Simulation summary

Within GGA-PBE, a neutral O-site vacancy in a sheet of PbO (plumbous oxide) (in the oxygen-rich limit, using a cell of 36 atoms) is found to have an E_f of 3.50 eV.